At the transition-state theory on rev-vdW-DF2//r²SCAN+rVV10 level, the reaction Ru(acac)3 → Ru(acac)2* + acac* (Ru(acac)3 = tris(acetylacetonato)ruthenium) on amorphous HfO2 with 6.7 OH/nm² (10 Pa gas pressure, 2.39 nm² cell) (remark: this method missed its lab check on sticking probabilities; a higher saddle may lie on the way; a lower path may exist; one patch of a glass that a learned potential made; the saddle covers only part of the step; with estimated vibrations) shows a log10 of the rate constant of the reaction from the adsorbed state in s⁻¹ (250 °C) of -5.4.
According to r²SCAN+rVV10, the reaction O-H* + MoCl5 → O-MoCl4* + HCl on OH-terminated α-cristobalite SiO2(101) (single silanols, 4.9 OH/nm²) (A = 1.63 nm² per cell) (remark: this method missed its lab check on barriers; a lower path may exist; a proton moves first, over the path's highest saddle) has a transition-state energy (relative to the separated reactants, after a proton's move) of -0.99 eV and a transition-state energy of a proton's move on adsorption (relative to the separated reactants) of -0.44 eV.